Computed values

orthorhombic Cs2SrMgBi2 (Pmc2_1)
functional: r2SCAN with spin-orbit coupling
Rashba parameter at the conduction band minimum (r2SCAN): 0.83 eV Å
single-axis share of the spin texture at the conduction band minimum in r²SCAN: 97 %
overall uniaxial spin fraction at the conduction band minimum in r²SCAN: 97 %
valley splitting Δv of the valence band edge at the r²SCAN level: 0.000 meV

rhombohedral ordered PbTe0.75Se0.25 (R3m)
functional: r2SCAN with spin-orbit coupling
Rashba parameter at the conduction band minimum (r2SCAN): 1.48 eV Å
single-axis share of the spin texture at the conduction band minimum in r²SCAN: 50 %
overall uniaxial spin fraction at the conduction band minimum in r²SCAN: 50 %
valley splitting Δv of the valence band edge at the r²SCAN level: 0.000 meV

tetragonal Cs4Pb9 (I4mm)
functional: r2SCAN with spin-orbit coupling
Rashba parameter at the conduction band minimum (r2SCAN): 1.11 eV Å
single-axis share of the spin texture at the conduction band minimum in r²SCAN: 50 %
overall uniaxial spin fraction at the conduction band minimum in r²SCAN: 50 %
valley splitting Δv of the valence band edge at the r²SCAN level: 0.000 meV

orthorhombic Ag2GeTe3 (Cmc2_1)
functional: r2SCAN with spin-orbit coupling
Rashba parameter at the conduction band minimum (r2SCAN): 1.84 eV Å
single-axis share of the spin texture at the conduction band minimum in r²SCAN: 91 %
overall uniaxial spin fraction at the conduction band minimum in r²SCAN: 91 %
valley splitting Δv of the valence band edge at the r²SCAN level: 0.000 meV

monoclinic OsAsTe (P2_1)
functional: r2SCAN with spin-orbit coupling
Rashba parameter at the conduction band minimum (r2SCAN): 0.17 eV Å
single-axis share of the spin texture at the conduction band minimum in r²SCAN: 99 %
overall uniaxial spin fraction at the conduction band minimum in r²SCAN: 99 %
valley splitting Δv of the valence band edge at the r²SCAN level: 0.000 meV

orthorhombic silver indium ditelluride (AgInTe2) (Pmc2_1)
functional: r2SCAN with spin-orbit coupling
Rashba parameter at the conduction band minimum (r2SCAN): 0.36 eV Å
single-axis share of the spin texture at the conduction band minimum in r²SCAN: 89 %
overall uniaxial spin fraction at the conduction band minimum in r²SCAN: 89 %
valley splitting Δv of the valence band edge at the r²SCAN level: 0.000 meV

orthorhombic MgBeTe2 (Pna2_1)
functional: r2SCAN with spin-orbit coupling
Rashba parameter at the conduction band minimum (r2SCAN): 0.12 eV Å
single-axis share of the spin texture at the conduction band minimum in r²SCAN: 100 %
overall uniaxial spin fraction at the conduction band minimum in r²SCAN: 100 %
valley splitting Δv of the valence band edge at the r²SCAN level: 0.000 meV